Computed values

Formula & Space group & Theory & Remark & Energy of mixing from Fe5Co2Pd3 and Fe5Rh2Pd3 in the P4/mmm structure [meV/atom] \\
\hline
Pd$_{3}$RhCoFe$_{5}$ & P4mm, No. 99 & GGA-PBEsol & doubtful: it includes the strain energy of another functional's geometry & 0.140 \\